First-principles data

We ran GGA-PBEsol on tetragonal Ti$_{2}$PdAg [P4/mmm, #123] and found that its mean Fermi velocity is 3.251 10⁵ m/s, its shear modulus (Hill average) is 53.68 GPa, its Young's modulus (Hill average) is 143.6 GPa, its elastic constant C11 is 225.8 GPa, its elastic constant C12 is 98.69 GPa and its elastic constant C13 is 117.6 GPa.
We ran r²SCAN on tetragonal NiAg$_{2}$In [I4/mmm, #139] (remark: doubtful) and found that its mean Fermi velocity is 8.673 10⁵ m/s.
When tetragonal tin telluride [P4$_{2}$/mmc, #131] is calculated with rev-vdW-DF2 (remark: doubtful), the mean Fermi velocity is 5.253 10⁵ m/s.
We ran GGA-PBEsol on MoSi2 [P4/mmm] (on the lattice of MoAl2) (remark: doubtful) and found that its mean Fermi velocity is 6.637 10⁵ m/s.
We ran r²SCAN on tetragonal ordered PdIn$_{0.5}$Al$_{0.5}$ [P4/mmm, #123] (remark: doubtful) and found that its mean Fermi velocity is 9.297 10⁵ m/s.
When trigonal AuPbAs [P3m1, #156] (at the lattice parameters of AuSbAs) is calculated with rMS-RPBEl (remark: doubtful), the mean Fermi velocity is 9.982 10⁵ m/s.
When orthorhombic HfGe [Cmcm, #63] is calculated with WC (remark: doubtful), the mean Fermi velocity is 4.500 10⁵ m/s.
We ran HISS+SOC on Mg2AuRh [P4/mmm] (remark: doubtful) and found that its mean Fermi velocity is 7.617 10⁵ m/s.
When tetragonal PdCuSi$_{2}$ [P4/mmm, #123] is calculated with optB88-vdW (remark: doubtful), the mean Fermi velocity is 7.957 10⁵ m/s.
When tetragonal AgSc$_{2}$In [P4/mmm, #123] is calculated with BEEF-vdW (remark: doubtful), the mean Fermi velocity is 2.250 10⁵ m/s.
When PdNiAuIn [Pmmm] is calculated with WC (remark: doubtful), the mean Fermi velocity is 3.934 10⁵ m/s.
When tetragonal Sr$_{2}$CaAl [P4mm, #99] is calculated with vdW-DF (remark: doubtful), the mean Fermi velocity is 3.030 10⁵ m/s.
When tetragonal Pt$_{2}$AgZn [P4/mmm, #123] is calculated with AM05 (remark: doubtful), the mean Fermi velocity is 9.227 10⁵ m/s.
When 1T-silicon ditelluride is calculated with HSE, the mean Fermi velocity is 5.613 10⁵ m/s.
We ran SOGGA on Au2CuZn [P4/mmm] (remark: doubtful) and found that its mean Fermi velocity is 11.45 10⁵ m/s.
We ran r²SCAN on L12 Pd3Au [Pm-3m] (remark: doubtful) and found that its mean Fermi velocity is 2.619 10⁵ m/s.
We ran OFR2 on beta-ZrSi [Cmcm] (+1% biaxial strain in the (010) plane) (remark: doubtful) and found that its mean Fermi velocity is 4.453 10⁵ m/s.
We ran LAK on tetragonal SrPb$_{2}$Bi [P4/mmm, #123] (remark: doubtful) and found that its mean Fermi velocity is 6.163 10⁵ m/s.
When rhombohedral HfAs [R3m, #160] is calculated with r²SCAN (remark: doubtful), the mean Fermi velocity is 3.566 10⁵ m/s.
When tetragonal Pd$_{2}$AuIn [P4/mmm, #123] is calculated with AM05 (remark: doubtful), the mean Fermi velocity is 5.551 10⁵ m/s.
We ran r²SCAN on Ba2CoGa [R3m] (+0.5% uniaxial strain along [11-20]) (remark: doubtful) and found that its mean Fermi velocity is 1.935 10⁵ m/s.
We ran r²SCAN on ScZrCoZn [P4mm] (+4.5% shear strain between [001] and [100]) and found that its mean Fermi velocity is 3.022 10⁵ m/s, its spin polarisation near the Fermi level is 0.21 %, its energy relative to the unstrained cell is 7.493 meV/atom and its shear stress is 3.074 GPa.
We ran HSE on tetragonal HfZrLiAg [P4mm, #99] (remark: doubtful) and found that its mean Fermi velocity is 4.987 10⁵ m/s.
We ran HSE on NiAs-type TiSe [P63/mmc] and found that its mean Fermi velocity is 3.000 10⁵ m/s.